Simulation summary

At the GFN1-xTB (tight binding) level, rocksalt indium monophosphide (space group No. 225) (+0.5% biaxial strain in the (110) plane) shows a minimum optical phonon frequency ω_min at the Γ point (imaginary modes negative) of 226.2 cm-1.